Calculated properties

r2SCAN+rVV10 predicts that BaCu [P6_3/mmc, #194] has a bulk modulus of 18 GPa.

r²SCAN predicts that Ba8Sr23VO32 [P4/mmm] (remark: the magnetic order is undecided) has a net moment of 0.0 μB per atom.

r²SCAN gives a (001) slab of AgCa2Sn2 [C2/m, #12] a surface energy of 0.7 J/m².

r2SCAN+rVV10 predicts that Sr3Zn4Sn4 [Immm] has a volume of 26 Å³ per atom.

r2SCAN+rVV10 predicts that a (0001) slab of tetradymite-type Bi2Se2Te has a semilocal electron affinity of 4.62 eV and a semilocal ionisation energy of 5.47 eV.

PBEsol predicts that Si2Zr3 [P4/mbm, #127] has a shear modulus of 94 GPa and a Young's modulus of 231 GPa.

HSE06 predicts that Hf2N2O [P1, #1] has a computed band gap of 3.1 eV.

r²SCAN predicts that Ge2LaMgNi2 [P-3m1, #164] has an energy above competing phases of 16 meV/atom.

r²SCAN gives a (023) slab of O5Ti2V [Cmcm, #63] a surface energy of 0.9 J/m².

r²SCAN gives Cu2Sc5 [I4/mmm, #139] a shear modulus of 38 GPa and a Young's modulus of 96 GPa.

HSE06 gives tetradymite (Bi14S8Te13) [R-3, #148] a computed band gap of 0.9 eV.

HSEsol predicts that AsCu4O32W8Y3 [C2, #5] has a computed band gap with spin-orbit coupling of 2.21 eV, a density of 7.45 g/cm³ and an energy above competing phases of 61 meV/atom.